DFT results

adsorbed SiH3SiH2 on Mo(321) with preadsorbed N(CH3)2 at 3.6 per nm², 1.11 nm² cell; rev-vdW-DF2 (remark: this method missed its lab check on clean surfaces; an adsorbed state may be short-lived; an adsorbate has partly split); change in E_ads with respect to the pristine surface (positive = less strongly bound) 2.55 eV
Ru(C2H5)Cp(CO)2 adsorbed on Ru(10-15) precovered with 8.9 CO per nm², 1.69 nm² cell; RPBE//rev-vdW-DF2 (remark: the same calculation in rev-vdW-DF2 missed its lab check on clean surfaces; it binds differently on the clean surface); change in E_ads with respect to the pristine surface (positive = less strongly bound) 2.71 eV
CH3CH2O adsorbed on (111)-oriented iridium after prior adsorption of 1.9 C₅H₅ groups per nm², 1.61 nm² cell; RPBE//rev-vdW-DF2 (remark: the same calculation in rev-vdW-DF2 missed its lab check on clean surfaces; the layer has a lower arrangement that the search missed; the clean surface's cell may differ in width); change in E_ads with respect to the pristine surface (positive = less strongly bound) 0.14 eV
atomic O on O-precovered Rh(211) (7.9 O/nm²), 1.78 nm² cell; RPBE//rev-vdW-DF2 (remark: the same calculation in rev-vdW-DF2 missed its lab check on clean surfaces; the layer rearranges into a higher form than its reference, and a lower one may exist; the clean surface's cell may differ in width); change in E_ads with respect to the pristine surface (positive = less strongly bound) 1.05 eV